[ωB97X-D3(BJ)] gaseous MoH2Cl2⁻, quartet, anion of: dichlorodihydridomolybdenum: center–ligand internuclear distance R(Mo–H) = 1.699 angstrom, center–ligand internuclear distance R(Mo–Cl) = 2.394 angstrom, chlorine–molybdenum–chlorine angle = 147 deg, Cl-Mo-H bond angle = 101 deg, hydrogen–molybdenum–hydrogen angle = 98 deg